Simulation summary

Within DFT (r2SCAN), orthorhombic Fe₁₃Pt₃ (No. 38) is found to have a maximum on-site magnetic moment of 3.03 μB, a saturation magnetization of 2.21 T, a Fermi-level spin polarization magnitude of 50 % and a magnetic energy difference ΔE = E_other − E_FM (lowest-energy other order) of 87 meV per magnetic atom.